WC run on Cr1 Rh1 [R-3m] (remark: not the ground state; doubtful) finished: density of states within about 0.2 eV of the Fermi level = 1.213 states/eV per atom, mean Fermi velocity = 4.068 10⁵ m/s
hybrid DFT (HSE06) run on Pd3InSn2 [P-6m2] finished: density of states within about 0.2 eV of the Fermi level = 0.300 states/eV per atom